DFT results

compound; symmetry; system; functional; lattice constant a [Å]; cell length b [Å]; c-axis lattice parameter [Å]; ⟨d⟩ from the doped site to its 2 NNs [Å]; per-atom volume change ΔV/V_0 [%]
Ge2STe; Pm; Sb substituting for Ge (2-fold site), under +0.8% of biaxial strain in the (001) plane (on the ordered crystal's own axes), 1 in 16; PBE; 4.382; 4.039; 6.117; 2.642; 0.188